First-principles data

Pt8NiFe2 in C2/m by r²SCAN -> cell volume per atom 14.5 Å^3/atom
ScAuTe2 in Amm2 by r²SCAN+rVV10 -> cell volume per atom 25.1 Å^3/atom
PbBa3Cl8 in I4/mmm by r²SCAN+rVV10 -> cell volume per atom 31.2 Å^3/atom
Ta2MnHg2Se6 in C2/m by r²SCAN+rVV10 -> cell volume per atom 26.2 Å^3/atom
AmGeF7 in P21 by r²SCAN -> cell volume per atom 14.4 Å^3/atom
CuBaAs in I4_1md by r²SCAN+rVV10 -> cell volume per atom 24.5 Å^3/atom
RhNi6V in Amm2 by r²SCAN -> cell volume per atom 11.2 Å^3/atom
Pd2NdSi in Pnma by r²SCAN -> cell volume per atom 18.5 Å^3/atom
ThRb2Cl8 in C2/m by r²SCAN+rVV10 -> cell volume per atom 33.4 Å^3/atom
Pu3TeBr7 in P3m1 by r²SCAN+rVV10 -> cell volume per atom 37.2 Å^3/atom
MgAg4As2 in R-3m by r²SCAN -> cell volume per atom 18.5 Å^3/atom
CrBeNaS3 in Cmcm by r²SCAN -> cell volume per atom 17.5 Å^3/atom